HSE06 predicts that a neutral Hf vacancy in Hf3RhCoCuAl3 (P-6) (relative to the pure elements, supercell of 27 atoms) (remark: doubtful: it includes the strain energy of another functional's geometry) has a formation energy of 3.85 eV. HSE06 gives a neutral Ni vacancy (5-fold site) in ordered Hf0.5Ti0.5NiSi4 (P1) (relative to the pure elements, supercell of 36 atoms) (remark: doubtful: it includes the strain energy of another functional's geometry) a formation energy of 1.47 eV. PET-OMat-S (machine-learned potential) predicts that a neutral Ru antisite on the Fe site (next to 4 Fe and 4 Ru) in RuFe2Ga (F-43m) (relative to the pure elements, supercell of 32 atoms) has a formation energy of 0.79 eV. HSE06+D3(BJ) gives a neutral S vacancy (site 1 of 10) in TiSn3NbS10 (P3m1) (relative to the pure elements, supercell of 45 atoms) (remark: doubtful: it includes the strain energy of another functional's geometry) a formation energy of 2.18 eV. PBEsol predicts that neutral interstitial O in α-BaZrP2O8 (C2/m) (relative to the pure elements, supercell of 36 atoms) has a formation energy of 1.57 eV. r2SCAN+D3(BJ) gives a neutral P vacancy (site 1 of 2) in BaCdP2O7 (P-1) (relative to the pure elements, supercell of 44 atoms) (remark: doubtful: it includes the strain energy of another functional's geometry) a formation energy of 11.43 eV. SevenNet-l3i5 (machine-learned potential) gives a neutral O interstitial in TaZn7 (Fm-3m) (32-atom cell, Ta-rich) a formation energy of -0.06 eV. PBEsol predicts that a neutral Hf vacancy (site 2 of 3) in Hf3Zr2CN4 (R3m) (relative to the pure elements, supercell of 30 atoms) has a formation energy of 5.36 eV. r2SCAN gives a neutral Pt antisite on the Bi site in Pt5SiBi (P4/mmm) (relative to the pure elements, supercell of 28 atoms) a formation energy of 0.06 eV. r2SCAN gives a neutral In vacancy (site 2 of 4) in In4NAs3 (P21) (relative to the pure elements, supercell of 32 atoms) (remark: doubtful: it includes the strain energy of another functional's geometry) a formation energy of 2.12 eV. r2SCAN+SOC predicts that a neutral Hf antisite on the Al site in HfPt5Al (P4/mmm) (relative to the pure elements, supercell of 28 atoms) (remark: doubtful: it includes the strain energy of another functional's geometry) has a formation energy of 1.05 eV. PBEsol predicts that neutral B at an interstitial site in TiTaCN (R3m) (relative to the pure elements, supercell of 28 atoms) has a formation energy of 3.51 eV.